Computed values

Calculations on trigonal GaAlWO6 in P-31c with r2SCAN yield a ΔHf of -2.43 eV atom⁻¹.